Q: What does PBEsol+U+D4 give for an ultrathin sheet of UB$_{2}$O$_{6}$ (C2/c) (2 layers)?
A: The VBM depth below vacuum is 8.22 eV.

Task: estimate the DFT (PBEsol) result for Y$_{4}$Ag (I4/mmm).
Answer: ΔH$_{f}$ -0.10 eV/atom